crystal; space group; case; theory; remark; result
PF3* dissociation to PF2* + F* at the (111) surface of platinum; -; -; rev-vdW-DF2; not checked against measurements; ΔE of reaction with adsorbates at infinite separation 0.99 eV
splitting of chemisorbed CH3NH2 into adsorbed CH2NH2 and a hydrogen adatom on Al-terminated Ni2Al3(10-11); -; -; harmonic transition-state theory on rev-vdW-DF2; this method missed its lab check on barriers; "log10 of the rate constant of the forward reaction in s⁻¹ at 200 °C -0.7; log10 of the rate constant of the forward reaction in s⁻¹ at 300 °C 1.5; log10 of the rate constant of the forward reaction in s⁻¹ at 400 °C 3.1; log10 of the reverse reaction rate per site in s⁻¹ at unit coverages and 300 °C -2.9; log10 of the reaction probability per gas-surface collision at 300 °C -4.2"
aminated monoclinic HfO2(001), with 3.8 bridging NH2 and 3.8 bridging OH per nm², then modified (NH2 replaced by Cl: 3.8 per nm²); -; recoil ejection of HfCl from the surface, kick along the outward normal to the group HfCl as a whole with ligands that it shared with its neighbours, which has 5 Hf-O and 1 Cl-Hf bonds to the surface and whose Hf lies 2.26 Å below the highest atom, 1.06 nm² cell at 0 K; r2SCAN molecular dynamics; "not checked against measurements; may be off, as the trajectory didn't conserve energy well; may be lower, as a weaker kick's trajectory was cut short; it passes close to another atom; the threshold for a recoil of one of its atoms alone could be quite different"; threshold recoil energy for ejection of Hf as HfClO(OH) 14.1 eV
CuAu-I ordered InGaAs2; P-4m2; (Vac_As + Be_Ga) complex, In and Ga in alternate (001) planes (the real alloy is mostly random), charge +2, atom: In with 3 As at 2.57 to 2.58 Å, 3.1 Å from the defect; HSE06 ΔSCF on r2SCAN geometries; "such values missed their lab check, which had only other elements; one k-point can split like atoms by about 0.3 eV"; In 3d binding energy shift with respect to the pristine bulk 1.05 eV
alpha-quartz SiO2; P3221; (H_i + Vac_O) complex, spin-polarized, total moment 0 μB at charge state +3 and 1 μB at charge state +2; HSE06; "one charge is never the lowest (negative U); the pair isn't bound at some charges; an unsure charge correction; such energies were too low in their lab check"; "Eem^vert (e⁻ capture, initial q = +3) 2.25 eV; vertical absorption energy for exciting an electron from the defect at charge +2 to the conduction band 6.70 eV; vertical transition energy for radiative hole capture, initial charge state +2 1.12 eV; vertical excitation energy from the VBM to the defect level, initial charge state +3 5.58 eV"
amorphous In-Ga-Zn oxide (In:Ga:Zn = 5:1:6); -; O atom (bonded to 1 Ga and 2 Zn at 1.81 to 1.94 Å), defect-free, quenched sample 6; LAK on r2SCAN geometries; "such values missed their lab check; a learned potential made the glass"; oxygen-17 quadrupolar coupling C_Q 3.63 MHz
second TS of Si-N bond breaking in the Si₃N₄ model cluster Si(OH)3-NHSi(OH)3 by HF together with HCl in aqueous solution; -; "3 further explicit waters, etchant at 1 mol/L, its parts already together, associative path; at this point: Si-N breaks"; B3LYP-D4/C-PCM; -; "Si(central)–N(leaving) bond length 2.392 Å; magnitude of the imaginary frequency ν‡ 156 cm^-1"
β-Si3N4(0001) (6.0 NH2/nm², 6.0 NH/nm²); -; "C atom (in a molecule with no bond to the surface; bonded to 3 H and C; one of 4 alike) of intact adsorbed Si(OEt)4, at a coverage of 0.67/nm²"; r2SCAN ΔSCF on r2SCAN+rVV10 geometries; its lab check passed, but had no case like this; C 1s binding energy (referenced to the vacuum level of the adsorbate-free surface, calibrated to one measured line) 289.76 eV
CHNH2 adsorbed on Al/Cu-terminated η2-CuAl(001) (axes b < c < a); -; -; rev-vdW-DF2; -; "shortest interfacial C–Al bond, adsorbate C to surface Al 2.04 Å; shortest interfacial N–Al bond, adsorbate N to surface Al 2.07 Å; d(C–H) in the adsorbate 1.11 Å; d(C–N) in the adsorbate 1.53 Å; d(N–H) in the adsorbate 1.03 Å"
lone S atom on free-standing 2D h-BN with a 6-atom ring vacancy, the pore rim of 6 atoms each carrying one H; -; at a site where it displaces an atom of the sheet; r2SCAN+rVV10; bonds of the sheet break open; "separation from the middle plane of the host sheet 1.60 Å; in-plane distance from the defect centre 1.57 Å; minimum S(guest)–H(sheet) distance 1.34 Å; minimum S(guest)–B(sheet) distance 1.85 Å"
Al3Ti; I4/mmm; Ti on Al's site paired with interstitial Al, lowest-energy structure identified, Al3Ti-type (D0_22) host; r2SCAN + dilute-defect thermodynamics with r2SCAN vibrations; "not checked against measurements; uses lower magnetic states in which it wasn't relaxed"; "log10 of the equilibrium defect concentration per lattice site at 400 °C in the stoichiometric crystal -24.2; log₁₀ of the thermal-equilibrium defect concentration per lattice site at 400 °C for an 0.2 at.% Al excess -29.5; log₁₀ of the thermal-equilibrium defect concentration per lattice site at 400 °C for an 0.2 at.% Ti excess -18.9"
O/NiSi(010) (Ni–Si-terminated surface); -; in the b < a < c setting, O surface density 1.7 atoms/nm², global-minimum site; BEEF-vdW on rescaled rev-vdW-DF2 geometries; the same calculation in rev-vdW-DF2 missed its lab check on pure metals; oxygen chemisorption energy (gas reference: H2O minus H2, exothermic negative) -1.10 eV